| Crystal | Symmetry | Functional | Result |
|---|---|---|---|
| trigonal Fe₃BeSi₂ | P-3m1 | DFT-r2SCAN | volumetric mass density 6.60 g/cc; E_hull (compound itself excluded from the hull) 44 meV/atom; cohesive energy (E_coh) 4.73 eV atom⁻¹; N(EF) 0.65 per eV per atom |
| monoclinic IrN₂O₇ | P2₁ | r2SCAN+rVV10 | volumetric mass density 4.96 g/cc; E_hull (compound itself excluded from the hull) 37 meV/atom; cohesive energy (E_coh) 4.12 eV atom⁻¹; N(EF) 0.22 per eV per atom |
| monoclinic NiSnSb₂S₆ | P2₁/c | r2SCAN+rVV10 | volumetric mass density 4.86 g/cc; cohesive energy (E_coh) 3.62 eV atom⁻¹ |
| rhombohedral WP₂Se₇ | R-3m | r2SCAN+rVV10 | volumetric mass density 5.91 g/cc; E_hull (compound itself excluded from the hull) 289 meV/atom; cohesive energy (E_coh) 3.37 eV atom⁻¹; N(EF) 0.37 per eV per atom |
| rhombohedral Fe₃GaO₆ | R3 | r2SCAN+U | volumetric mass density 5.51 g/cc; E_hull (compound itself excluded from the hull) 23 meV/atom |
| monoclinic CaY₂HfSe₆ | P2₁/c | DFT-r2SCAN | volumetric mass density 4.98 g/cc; E_hull (compound itself excluded from the hull) 8 meV/atom; cohesive energy (E_coh) 5.21 eV atom⁻¹ |
| monoclinic Fe₅O₇ | Cm | r2SCAN+U | volumetric mass density 5.54 g/cc; E_hull (compound itself excluded from the hull) 126 meV/atom |
| orthorhombic Sr₂NiGa₅Si | Pmma | DFT-r2SCAN | volumetric mass density 5.40 g/cc; E_hull (compound itself excluded from the hull) 43 meV/atom; cohesive energy (E_coh) 3.51 eV atom⁻¹; N(EF) 0.33 per eV per atom |